- trigonal WMo2O9 (P-3m1, #164): PBEsol (remark: doubtful: the cell and its end members may not have kept one structure) mixing energy relative to WO3 and MoO3 in the Pm-3m structure 1.790 meV per atom